Calculated properties

Q: What does GGA-PBEsol give for ZnHgMg4Te6 [P3m1]?
A: The conduction-band effective mass is 0.09 m0.

Q: What does rev-vdW-DF2 give for AsSBr [P63mc]?
A: The conduction-band effective mass is 0.71 m0.

Task: estimate the GGA-PBEsol result for ZrSrBa5O8 [Immm].
Answer: conduction-band effective mass 0.64 m0

Task: estimate the DFT-LDA result for LaGe2NbO8 [I-4m2].
Answer: conduction-band effective mass 2.32 m0

Q: What does GLLB-SC give for Cd2HgS2Se [I-4m2]?
A: The conduction-band effective mass is 0.09 m0.

Task: estimate the SCAN+rVV10 result for Ca2PH [P-3m1].
Answer: conduction-band effective mass 0.72 m0

Q: What does GGA-PBEsol give for Cs3LaY2S6 [Cm] (remark: doubtful)?
A: The conduction-band effective mass is 0.58 m0.

Task: estimate the GGA-PBEsol result for SnPbLi2Cl6 [R3].
Answer: conduction-band effective mass 1.50 m0